Calculated properties

bare WC(0001), ending in W, reaction Ru(tmm)(CO)3 → Ru(tmm)(CO)2* + CO* (Ru(tmm)(CO)3 = tricarbonyl(trimethylenemethane)ruthenium) at a full inhibitor layer of aniline (bound by aniline → C6H6N* + ½ H2; 3.4 per nm²), less one molecule per cell,, 0.88 nm² cell / r2SCAN+rVV10 (remark: a spectator ligand has slipped on or left its metal; the layer has a lower form) / q_Bader of the reacting W atom at the transition state 1.30 e / q_Bader of the reacting Ru atom at the transition state 0.90 e / q_Bader of the reacting C atom at the transition state -0.35 e
bare W(110), reaction [C6H5S]* + HfCl4 → Cl* + [C6H5S]HfCl3* at a full inhibitor layer of benzenethiol (bound by PhSH → C6H5S* + ½ H2; 2.0 per nm²), less one molecule per cell,, 1.48 nm² cell / r2SCAN+rVV10 / q_Bader of the reacting W atom at the transition state 0.16 e / q_Bader of the reacting S atom at the transition state -0.60 e / q_Bader of the reacting Hf atom at the transition state 2.09 e / q_Bader of the reacting Cl atom at the transition state -0.67 e